DFT results

| Formula | Space group | System | Functional | Remark | E_surf [J/m^2] |
|---|---|---|---|---|---|
| CrHo₃O₆ | R3̄ | (0001) surface | r²SCAN+U | - | 1.53 |
| SrPd2Pt3 | P6/mmm | (11-20) surface | PBEsol | - | 1.72 |
| NiPSc | Pnma | (1 0 1) surface, without spin polarization | PBEsol | - | 1.79 |
| NThTl | P4/nmm | (1 0 3) surface | r2SCAN | - | 0.87 |
| Ir₂Zr | Fd3̄m | (2 1 0) surface | r2SCAN | - | 2.22 |
| HfZn | Pm3̄m | (3 1 0) surface | r2SCAN | - | 2.14 |
| MgO₆Sr₂Te | C2/m | (1 0 0) surface | r²SCAN+rVV10 | may be polar | 1.61 |
| NbO₅V | Pnma | (1 0 0) surface | r2SCAN | - | 0.47 |